Calculated properties

[GGA-PBEsol] Cs2IrClBr5 [I4mm]: density of states within about 0.2 eV of the Fermi energy = 0.808 states/eV per atom, spin polarization near EF = -63.96 %, shear modulus (VRH average) = 5.89 GPa, Young's modulus E in the Hill approximation = 15.12 GPa, elastic stiffness coefficient c11 = 21.06 GPa, elastic stiffness coefficient c12 = 4.80 GPa